crystal	space group	method	permittivity at 633 nm (ε1)	permittivity at 633 nm (ε2)
ScMgIr4	F-43m	r2SCAN meta-GGA	1.4	50